LaRhSi2 (Cmcm): theory against experiment

Band gap
- calculated, HSE06: 0.00 eV
- calculated, r2SCAN-L: 0.00 eV
- calculated, LDA: 0.00 eV
- calculated, vdW-DF3-opt2: 0.00 eV
- calculated, PBEsol+DMFT: 0.00 eV
- calculated, rev-vdW-DF2: 0.00 eV
- calculated, SCAN: 0.00 eV
- calculated, PBEsol: 0.00 eV
- calculated, HSE12s+SOC: 0.00 eV
- calculated, r2SCAN+rVV10: 0.00 eV
- calculated, r2SCAN: 0.00 eV
- calculated, vdW-DF2: 0.00 eV
- calculated, SOGGA: 0.00 eV
- lab: 0 eV (oC16 (CeNiSi2 type), a metal, no gap)

Superconducting temperature
- calculated, r2SCAN, by McMillan's formula: 4.8 K
- calculated, isotropic Eliashberg theory in PBEsol: 3.2 K
- calculated, r2SCAN, by Allen and Dynes formula: 5 K
- calculated, r2SCAN: 4.3 K
- calculated, anisotropic Eliashberg theory in PBEsol: 3.3 K
- lab: 3.42 K (oC16 (CeNiSi2 type))